DFT results

With Meep, on r²SCAN, we obtain for TaNb4C5 (space group I4/m) an extinction ratio of the wire grid at 365 nm of 26.4 dB and a WGP transmittance at 365 nm of 66 %.